Simulation summary

With RPBE ΔSCF on r²SCAN+rVV10 geometries, we obtain for a surface W atom (bonded to 10 W, and to C of the adsorbate; level with the adsorbate-free surface's top heavy atom) beside the adsorbed product of the step Et* → CH2=CH2* + H* (earlier: Et is adsorbed alone) on pristine tungsten (110) substrate (0.88 nm⁻² coverage) (remark: its lab check passed, but had no case like this; the product may have lower forms) a W 4f7/2 core-level binding energy relative to EF (calibrated against one experimental peak) of 31.28 eV and a W 4f7/2 BE shift from the substrate signal of -0.12 eV.